Simulation summary

Calculations on a Zn interstitial (Zn(i)) in carbon (C) [Fd-3m, cubic] with r2SCAN yield a Bader charge on Zn for defect charge state q = +2 of 1.27 e, a Bader charge on Zn for defect charge state q = 0 of 0.89 e, a Bader charge on Zn for defect charge state q = -1 of 0.89 e and a Bader charge on Zn for defect charge state q = -2 of 0.89 e.